Calculated properties

With spin-polarised G0W0 from HSE06, we obtain for γ-Ni$_2$SiO$_4$ a margin from the conduction edge up to the lowest empty d level by G0W0 from HSE06 of 0.02 eV.
Calculations on MgCrVO$_4$ (Imma) with spin-polarised G0W0 from HSE06 yield a margin from the conduction edge up to the lowest empty d level by G0W0 from HSE06 of 0.00 eV.
With spin-polarised G0W0 from HSE06, we obtain for BaMn$_2$O$_4$ (P2$_1$/m) a margin from the conduction edge up to the lowest empty d level by G0W0 from HSE06 of 0.00 eV.
With spin-polarised G0W0 from HSE06, we obtain for FeO (C2/c) a margin from the conduction edge up to the lowest empty d level by G0W0 from HSE06 of 1.17 eV.
With spin-polarised G0W0 from HSE06, we obtain for TiVO4 (C2221) a margin from the conduction edge up to the lowest empty d level by G0W0 from HSE06 of 0.00 eV.
Calculations on Ti$_3$VO$_8$ (C222) with spin-polarised G0W0 from HSE06 yield a margin from the conduction edge up to the lowest empty d level by G0W0 from HSE06 of 0.00 eV.
Calculations on CaVSi$_2$O$_6$ (C2/c) with spin-polarised G0W0 from HSE06 yield a margin from the conduction edge up to the lowest empty d level by G0W0 from HSE06 of 1.66 eV.
Calculations on MgV$_5$O$_{10}$ (P1) with spin-polarised G0W0 from HSE06 yield a margin from the conduction edge up to the lowest empty d level by G0W0 from HSE06 of 0.00 eV.
With spin-polarised G0W0 from HSE06, we obtain for orthorhombic La$_2$CoO$_4$ a margin from the conduction edge up to the lowest empty d level by G0W0 from HSE06 of 0.37 eV.
Calculations on NiMnF$_6$ (R$\bar{3}$) with spin-polarised G0W0 from HSE06 yield a margin from the conduction edge up to the lowest empty d level by G0W0 from HSE06 of 0.00 eV.